Computed values

Q: What does DFT-r2SCAN give for NdNiC2 (Amm2) (remark: metallic, and in good metals electrons carry most of the heat)?
A: The Wiedemann–Franz estimate of κe at room temperature is 11 W/(m K), the ratio of bulk modulus to shear modulus is 1.63, the P-wave velocity VP is 6.26 km/s, the shear-wave speed cs is 3.64 km/s, the average sound speed v_avg is 4.04 km/s, the Debye temperature is 508 K and the minimum lattice thermal conductivity κ_min is 1.3 W/(m K).

Task: estimate the r²SCAN+rVV10 result for C10H12Nd2O14 (P-1).
Answer: average Nd Bader charge 2.35 e, average H Bader charge 0.26 e, average C Bader charge 1.02 e and average O Bader charge -1.29 e

Task: estimate the DFT-r2SCAN result for CrAgAu6 (P4/mmm).
Answer: lightness in the CIE L*a*b* color space 84, CIELAB a* (+ red, − green) 6, CIELAB b* (+ yellow, − blue) 11 and CIELAB chroma C* 12

Task: estimate the DFT-r2SCAN result for orthorhombic CoTe2 (Pnnm).
Answer: net spin moment 0.3 μB per atom

Q: What does r²SCAN+rVV10 give for KBiCl4 (C2/c)?
A: The effective hole mass mh parallel to [10−1] is 2.1 m₀, the hole eff. mass (10° from [101]) is 6.3 m₀ and the hole effective mass along b is 6.3 m₀.

Task: estimate the r²SCAN+rVV10 result for RbBiCdTe3 (P2_1/m).
Answer: mean atomic volume 38 A^3/atom

Task: estimate the r²SCAN shifted to the HSE06 gap result for CsCa2Cr2H11 (I4/mmm).
Answer: photon energy hν at the 1 per micron onset of direct absorption 4.80 eV, computed E_onset − Eg 0.41 eV, photon energy hν at the 10 per micron onset of direct absorption 4.90 eV, direct contribution to the absorption coefficient at 589 nm 0.00 per μm and η_max of an ideal 0.5 μm thick solar cell (direct transitions only) 0.0 %

Task: estimate the r²SCAN+rVV10 result for FrGdCdSe3 (Cmcm).
Answer: energy offset ΔE to the next same-spin valence band 0.00 eV

Q: What does DFT-r2SCAN give for Sc6PdAs2S3 (C2/m)?
A: The As 4p orbital occupancy per atom is 4.1, the occupied As 4p band centre relative to EF is -3.31 eV, the S 3p orbital occupancy per atom is 4.8 and the occupied S 3p band centre relative to EF is -5.30 eV.

Task: estimate the DFT-HSE06 result for FeP4O11 (P-1).
Answer: computed band gap 4.0 eV

Task: estimate the r²SCAN+rVV10 result for CuSn2Sb3 (Cc).
Answer: average Cu Bader charge -0.03 e, average Sn Bader charge 0.32 e and average Sb Bader charge -0.20 e

Q: What does DFT-r2SCAN give for Sr2Au6ZnSi (R-3m)?
A: The interband part of Im ε(ω) at a photon energy of 3 eV is 7.6 and the interband part of Im ε(ω) at a photon energy of 5 eV is 4.3.